formula  symmetry  system  functional  remark  result  measured
GaMg2PtSr (100) surface  I4mm  8.7 Å slab  rev-vdW-DF2  -  vacuum work function 3.6 eV  -
LaCoBN  P4/nmm  (100) surface, 16.6 Å film  TASK  -  average DOS within approximately ±0.2 eV of the Fermi level 0.209 states/eV per atom  -
Rh2Sn3 (11-20) surface  P63/mmc  6.3 Å slab  GGA-PBEsol  -  vacuum work function 4.6 eV  -
AgHS  Aem2  substitutional P on the S site (P_S), 1/8 substitution  rVV10  doubtful  total magnetization of the cell 0.323 μB; maximum spin magnetic moment on a single atom 0.086 μB  -
Cd5SeTe4 (100) surface  I-4m2  4.5 Å slab  r2SCAN meta-GGA  -  surface energy γ 0.2 J m⁻²  -
Mo3NbTa4  Pmmm  neutral He in an interstitial position (He_i), 32-atom supercell  GGA-PBEsol  -  average DOS within approximately ±0.4 eV of the Fermi level 0.823 states/eV per atom  -
BiLiO6Sc2  R3  -  GGA-PBEsol  -  bulk modulus 112 GPa  -
Y2ScNiCu2Al3  Amm2  neutral Al interstitial, 36-atom cell, from the pure elements  r2SCAN meta-GGA  -  formation enthalpy 1.2 eV  -
PtAgBi2O6  R3  N substituting for O (4-fold site), 1 in 18  r2SCAN meta-GGA  doubtful: the average over energy may be far from the value at the Fermi level itself, and can even change the other way  average DOS within approximately ±0.4 eV of the Fermi level 0.226 states/eV per atom  -
Ti4AuIn3  P4/mmm  (110) surface, 4.2 Å film  r2SCAN meta-GGA  -  average DOS within approximately ±0.2 eV of the Fermi level 1.709 states/eV per atom  -
In3La3Rh2  P31m  substitutional Hg on the In site (Hg_In), 1/9 substitution  rev-vdW-DF2  doubtful: it includes the strain energy of another functional's geometry  substitutional energy 0.0 eV  -
F2MnO6S2  P-3  nanosheet, 1-layer  r2SCAN+D3(BJ)  -  magnetic moment per atom 0.5 μB per atom  -
Hf2TaAu  P4/mmm  (110) surface, 11.8 Å film  SG4  doubtful: it includes the strain energy of another functional's geometry  surface energy γ 2.1 J m⁻²  -
PtS5Se3Sn3  Pm  substitutional Te on the S site (Te_S) (site 1 of 5), 1/10 substitution  HSE06+D3(BJ)  -  calculated widest band gap in the vicinity of the Fermi level 1.282 eV; calculated HOMO-LUMO gap 1.282 eV  -
InNiBi  F-43m  -  HSE06 hybrid DFT  doubtful: it includes the strain energy of another functional's geometry  heat of formation -0.1 eV/atom  -
Fe2PbSn3  Fmm2  -  GGA-PBEsol  -  volume 19 Å^3/atom  -
Co2Ni5Pd5  C2/m  neutral Ni monovacancy (V_Ni) (next to 4 Co, 2 Ni and 6 Pd), 36-atom supercell  r2SCAN meta-GGA  -  average DOS within approximately ±0.4 eV of the Fermi level 0.979 states/eV per atom; DOS spin polarization near EF -72.75 %; total magnetization of the cell 27.89 μB; maximum spin magnetic moment on a single atom 2.122 μB  -
GePd2  P31m  substitutional Ga on the Pd site (Ga_Pd) (11-fold site), 1/18 substitution  HSE06 hybrid DFT  -  average DOS within approximately ±0.4 eV of the Fermi level 0.164 states/eV per atom  -
Ag4Al3  -  (100) thin film, thickness ≈ 11 Å, indexed as {211} in the underlying cubic cell, Cu substituted for the outermost Ag  GGA-PBEsol  -  average DOS within approximately ±0.2 eV of the Fermi level 0.356 states/eV per atom  -
Ba2PdSr  Immm  -  GGA-PBEsol  -  average DOS within approximately ±0.2 eV of the Fermi level 0.621 states/eV per atom; shear modulus (VRH average) 9.29 GPa; Young's modulus (Voigt–Reuss–Hill average) 22.83 GPa; ν_VRH 0.228; longitudinal acoustic velocity (polycrystalline average) 2.481 km s⁻¹; transverse acoustic velocity vT in polycrystalline form 1.472 km s⁻¹  -
wurtzite GaN  P63mc  Rh substituting for Ga, 1 in 18  GGA-PBEsol  -  substitutional energy 4.9 eV  -
S3Ti  P21/m  substitutional Ni on the S site (Ni_S) (site 2 of 3), with 16.7% nickel  HSE06 hybrid DFT  -  calculated HOMO-LUMO gap 0.154 eV  -
Ag2ZnAsSe2S2  C2  -  PET-MAD-S 1.6 (machine-learned potential)  -  heat of formation -0.3 eV/atom  -
Ge2LaMnPd (100) surface  I-4m2  4.2 Å slab  HISS  -  calculated E_gap 0.0 eV  -
GeTaY (100) surface  P4/nmm  4.0 Å slab  HSE06 hybrid DFT  doubtful: it includes the strain energy of another functional's geometry  surface energy γ 1.8 J m⁻²  -
BaMg2NO8P  P3  -  DD-RSH-CAM  -  calculated E_gap 9.2 eV  -
AlMgPt6  P4/mmm  neutral Pt-on-Al antisite defect (Pt_Al), 32-atom supercell  GGA-PBEsol  -  average DOS within approximately ±0.4 eV of the Fermi level 0.797 states/eV per atom  -
PbS  P63/mmc  In substituting for Pb, 1 in 18  r2SCAN meta-GGA  -  cell parameter a 4.104 Å; lattice parameter c 7.357 Å; ⟨dNN⟩ (dopant site, 6-fold coordination) 2.708 Å; volumetric strain based on volume per atom -0.599 %  -
CdCs2K2P2  R-3m  -  SevenNet-l3i5 (machine-learned potential)  -  bulk modulus 13 GPa  -
In2PSb  -  (110) film, about 9 Å thick, with N for the outermost P  HISS  -  calculated E_gap 1.2 eV  -
Mo2S5Se3W2  Cm  substitutional Sb on the S site (Sb_S) (site 5 of 5), with 20% antimony  HSE06+D3(BJ)  -  calculated widest band gap in the vicinity of the Fermi level 0.492 eV; calculated HOMO-LUMO gap 0.000 eV  -
IrO2  P42/mnm  -  r2SCAN meta-GGA  -  cell parameter a 4.507 Å; lattice parameter c 3.178 Å  a = 4.49, c = 3.14 Å (rutile)